Simulation summary

majindeite (Mg₂Mo₃O₈), W on the Mo site, 1 in 6 | DFT (PBEsol) (remark: doubtful: this method may have relaxed the cell to another structure than the given one) | density of states N(E) averaged over approximately EF ± 0.4 eV 0.080 states/eV per atom
In₃Pd₁₂Pt in No. 123, Cd on the In site (site 1 of 2), 1 in 6 | mBEEF | density of states N(E) averaged over approximately EF ± 0.4 eV 0.902 states/eV per atom
Ga₂S₃ in No. 109, Ge on the Ga site, 25% Ge | HSE06 hybrid DFT | theoretical largest eigenvalue gap in the neighborhood of the Fermi level 1.347 eV | theoretical energy of the lowest unoccupied state relative to the highest occupied state 0.000 eV [experiment: undoped Ga2S3 (Cc): band gap = 3.2 eV]
CoFe₁₂Ge₃ in No. 221, Si on the Ge site, 1 in 6 | WC | density of states N(E) averaged over approximately EF ± 0.4 eV 1.063 states/eV per atom | spin polarization P close to the Fermi level -6.48 % | total magnetization of the cell 46.24 μ_B | largest single-site spin moment (m_max) 2.410 μ_B
ordered YSe₀.₂₅S₁.₇₅ in No. 1 | HSE06 hybrid DFT | compression modulus 74 GPa
Ag₂Al₂Cu in No. 166, (101̄1) face, 9.9 Å film | DFT (PBEsol) (remark: doubtful: the reference from which the result counts may be unsound) | surface energy σ 1.13 J m-2
F₆SnSr in No. 71 | DFT (PBEsol) | volume per atom 20.9 Å^3/atom
C₃Hf₈N₄ in No. 12, Ge on the C site (site 1 of 2), 1 in 6 | r2SCAN meta-GGA | density of states N(E) averaged over approximately EF ± 0.4 eV 0.246 states/eV per atom
SrAuP in P-6m2 | DFT (PBEsol) | heat of formation -0.93 eV atom⁻¹
Ag₄As₂Ba in No. 136 | MGGAC | density of states N(E) averaged over approximately EF ± 0.4 eV 0.172 states/eV per atom
CdTe in P42/mnm, (110) surface, 8.4 Å film | r2SCAN meta-GGA | theoretical bandgap 0.00 eV [experiment: bulk CdTe (F-43m): band gap = 1.45 eV (bulk)]
Al₅Cu₂Ni₂Ru, (110) slab, about 8 Å thick (on the ordered crystal's own axes), with Pt for the outermost Al | optB88-vdW | density of states N(E) averaged over approximately EF ± 0.2 eV 0.628 states/eV per atom
AgS₂ in No. 69, freestanding sheet, 2 layers | r²SCAN+rVV10 | electron affinity χ 5.40 eV
Ca3Zn in Pnma, (010) surface, 5.0 Å film | r2SCAN meta-GGA | density of states N(E) averaged over approximately EF ± 0.2 eV 0.977 states/eV per atom
VMoFe2 in P4/mmm | DFT (PBEsol) | lattice parameter a 2.746 Å | c 6.374 Å | D_calc 8.931 g/cm³ | mean NN distance 2.450 Å | shortest interatomic distance 2.383 Å
CuSn₂ in No. 225, (111) face, 11.1 Å film | DFT-LDA | work function φ 4.36 eV
L21 GaNi₂Sc, (110) face, 4.2 Å film | r²SCAN+rVV10 | density of states N(E) averaged over approximately EF ± 0.2 eV 0.614 states/eV per atom
ordered Hg₀.₅Zn₀.₅S, (110) slab, about 8 Å thick (on the ordered crystal's own axes) | HSE06 hybrid DFT | theoretical min. direct gap 2.464 eV
chalcopyrite As₂CdGe, Cr on the Ge site, 25% Cr | r2SCAN meta-GGA | total magnetization of the cell 2 μ_B | largest single-site spin moment (m_max) 2.728 μ_B
Ag₃AlZn₃ in No. 176, neutral Al antisite on the Zn site, 28-atom cell, from the pure elements | r²SCAN+SOC (remark: doubtful: it includes the strain energy of another functional's geometry) | E_f 0.12 eV
ordered Cd₀.₈Zn₀.₂S₀.₂Te₀.₂Se₀.₆ in No. 5 | r2SCAN meta-GGA | theoretical bandgap 1.05 eV
MoPt₃ in No. 47, (110) face, 6.8 Å film | DFT (PBEsol) | work function φ 5.43 eV
Ag4PdSn in C2 | r2SCAN meta-GGA | volume per atom 17.6 Å^3/atom
AuCu₄ in No. 87, (110) face, 8.3 Å film | HSE06 hybrid DFT | theoretical bandgap 0.00 eV